When an O atom (bonded to 1 In, 1 Ga and 2 Zn; 2.91 Å from the defect) at an O vacancy (charge 0; the missing O was bonded to 1 In, 1 Ga and 2 Zn; nearest metals Ga at 1.5 Å, Zn at 1.8 Å, In at 2.3 Å, Zn at 2.6 Å and Ga at 3.4 Å) in InGaZnO4 (amorphous, quench rate = 270 K/ps) is calculated with HSE06 on r2SCAN geometries (remark: such values missed their lab check; a learned potential made the glass; the structure isn't a minimum in HSE06; includes a lasting rearrangement of the glass; the sign means little, as η is near 1), the ¹⁷O NMR quadrupolar coupling parameter C_Q is 2.44 MHz.